Q: What does r2SCAN+rVV10 give for beta-ReCl4 (P2/c, no. 13)?
A: The mean Re Bader volume is 13.0 Å3 and the mean Cl Bader volume is 26.4 Å3.